Simulation summary

Within r²SCAN, a C dopant on a N site (site 1 of 2) in Zr4N3 (P-1) (site fraction 1/12) is found to have a substitution energy of 1.58 eV.
Within HSE06, Si substituting for Ga in LaRh2GaGe (I4mm) (1 in 5) is found to have a substitution energy of -0.68 eV.
Within AM05, a Cl dopant on a Te site in chalcopyrite AgAlTe2 (site fraction 1/16) (remark: doubtful: it includes the strain energy of another functional's geometry) is found to have a substitution energy of 0.69 eV.
Within mBEEF, a Cl dopant on a S site in CdZn2STe2 (Imm2) (site fraction 1/5) (remark: doubtful: it includes the strain energy of another functional's geometry) is found to have a substitution energy of 0.81 eV.